Calculated properties

Within PBEsol, an iron substitutional on gallium in cubic gallium(III) arsenide (1 in 27) (remark: doubtful: the moment doesn't fit the electron count, so bands are partly filled on this k-mesh) is found to have a net spin moment of the cell of 4.25 μB and a largest spin moment on one atom of 3.264 μB.